Calculated properties

| Crystal | Case | Theory | Remark | Result |
|---|---|---|---|---|
| aqueous cleavage of the Si-O bond of Si(OH)3-OH by two HF | associative mechanism, not the lowest pathway located, 3 additional explicit waters, preformed etchant complex at 1 mol/L | DLPNO-CCSD(T)/CBS//B3LYP-D4 plus ωB97M-V/SMD solvation | this method missed its lab check | free energy of activation ΔG_act (25 °C, max. rise from reactants or any prior minimum) 69.3 kJ/mol |
| the aqueous cleavage of the Si-Si bond of SiH2(SiH3)-SiH3 (a cluster model of silicon) by HF | 3 further explicit waters, etchant at 1 mol/L, direct path with no adduct | ωB97M-V/C-PCM//B3LYP-D4 | this method missed its lab check | free energy of activation ΔG_act (25 °C, max. rise from reactants or any prior minimum) 113.1 kJ/mol; log₁₀(k_TST/s⁻¹) per bond (25 °C, [etchant] = 1 M) -7.0 |
| Si(OH)₃-NH₂ + H2O reaction in aqueous solution (Si–N cleavage, silicon nitride cluster model) | no further explicit waters, etchant at 1 mol/L, associative path | LC-ωPBE-D3(BJ)/SMD//B3LYP-D4 | this method missed its lab check; ωB97M-V's Si-N barriers are far below those from measured etch rates | free energy of activation ΔG_act (25 °C, max. rise from reactants or any prior minimum) 89.7 kJ/mol; decadic logarithm of the Eyring–Polanyi rate per bond in s⁻¹ at 25 °C in neat water -2.9 |
| breaking of the Al-N bond in a cluster model of AlN, Al(OH)₂(H₂O)-NHAl(OH)₂(H₂O), on reaction with NH₃ in the aqueous phase | explicit solvation by 3 further H2O, 1 mol dm⁻³ etchant, mechanism in which the metal first coordinates the new ligand | r2SCAN-D4/SMD//B3LYP-D4 | this method missed its lab check; the metal has fewer neighbors than in many solids, so may react far more easily than its film; the metal may hold too few waters; ωB97M-V's barriers on metals are below measured ones; forms with a further bridge, which can be much lower, were left out | free energy of activation ΔG_act (25 °C, max. rise from reactants or any prior minimum) 63.5 kJ/mol; log₁₀(k_TST/s⁻¹) per bond (25 °C, [etchant] = 1 M) 1.7 |
| HF₂⁻-mediated In–O bond scission in the In₂O₃ model cluster In(OH)F(H₂O)-OIn(OH)₂(H₂O) in water | explicit solvation by 3 further H2O, 1 mol dm⁻³ etchant, mechanism in which the metal first coordinates the new ligand | ωB97M-V/C-PCM//B3LYP-D4 | this method missed its lab check; rough, as its top isn't a saddle; the metal has fewer neighbors than in many solids, so may react far more easily than its film; the metal may hold too few waters; ωB97M-V's barriers on metals are below measured ones; forms with a further bridge, which can be much lower, were left out | free energy of activation ΔG_act (25 °C, max. rise from reactants or any prior minimum) 61.6 kJ/mol; log₁₀(k_TST/s⁻¹) per bond (25 °C, [etchant] = 1 M) 2.0 |
| hydrolysis of the Si-Si bond in Si(SiH₃)₂(OH)-SiH₃ (a cluster model of silicon) in aqueous solution | associative mechanism, in pure water, 3 extra water molecules treated explicitly | LC-ωPBE-D3(BJ)/SMD//B3LYP-D4 | this method missed its lab check | free energy of activation ΔG_act (25 °C, max. rise from reactants or any prior minimum) 119.3 kJ/mol; decadic logarithm of the Eyring–Polanyi rate per bond in s⁻¹ at 25 °C in neat water -8.1 |
| aqueous reaction of HCl with [Al(OH)₃-NH₂]⁻, a cluster representing AlN in base, to break the Al-N bond | microsolvated by 3 additional H2O, c(preassociated etchant) = 1 mol/L, entering ligand first adds to the metal center | DLPNO-CCSD(T)/CBS//B3LYP-D4 plus ωB97M-V/SMD solvation | this method missed its lab check; the metal has fewer neighbors than in many solids, so may react far more easily than its film; the metal may hold too few waters; ωB97M-V's barriers on metals are below measured ones | free energy of activation ΔG_act (25 °C, max. rise from reactants or any prior minimum) 40.0 kJ/mol; log10 of the per-bond transition state theory rate in s⁻¹ at 25 °C with 1 M preformed etchant complex 5.8 |
| aqueous oxidation of the Si-H bond of Si(SiH3)3-H (a cluster model of silicon) by H2O2 with F⁻ | 3 further explicit waters, etchant at 1 mol/L, its parts already together, a second alternative to the lowest path found, one-step oxidation | ωB97M-V/C-PCM//B3LYP-D4 | this method missed its lab check | free energy of activation ΔG_act (25 °C, max. rise from reactants or any prior minimum) 138.8 kJ/mol |
| scission of the Si-N bond of Si(NHSiH₃)₂(OH)-NHSiH₃ (a Si3N4 model cluster) by OH⁻ in aqueous solution | 3 additional explicit H₂O, etchant at 1 mol L⁻¹, alternative pathway (associative) rather than the lowest found | ωB97M-V/C-PCM//B3LYP-D4 | this method missed its lab check; ωB97M-V's Si-N barriers are far below those from measured etch rates | free energy of activation ΔG_act (25 °C, max. rise from reactants or any prior minimum) 59.2 kJ/mol |
| hydrolysis in liquid water of the Si–C linkage of a SiF₃-CH₃ cluster representing a low-dielectric-constant organosilicate | 1 further explicit water, in pure water, associative path | DLPNO-CCSD(T)/CBS//B3LYP-D4 plus ωB97M-V/SMD solvation | this method missed its lab check; a lower path may exist | free energy of activation ΔG_act (25 °C, max. rise from reactants or any prior minimum) 197.7 kJ/mol; decadic logarithm of the Eyring–Polanyi rate per bond in s⁻¹ at 25 °C in neat water -21.8 |
| aqueous-phase F⁻ attack that cleaves the Si–N bond of the SiN_x model cluster Si(OH)₃-NHSiH₃ | no further explicit waters, etchant at 1 mol/L, associative path | PBE0-D3(BJ)/SMD//B3LYP-D4 | this method missed its lab check; with so few waters the separated reactants lie too high, so the etchant seems too reactive; ωB97M-V's Si-N barriers are far below those from measured etch rates | free energy of activation ΔG_act (25 °C, max. rise from reactants or any prior minimum) 70.7 kJ/mol; log₁₀(k_TST/s⁻¹) per bond (25 °C, [etchant] = 1 M) 0.4 |
| the aqueous cleavage of the Si-O bond of Si(OSiH3)F2-OSiH3 (a cluster model of SiO2) by H2PO4⁻ | 3 further explicit waters, etchant at 1 mol/L, a second alternative to the lowest path found, associative path | ωB97M-V/SMD//B3LYP-D4 | this method missed its lab check | free energy of activation ΔG_act (25 °C, max. rise from reactants or any prior minimum) 44.6 kJ/mol |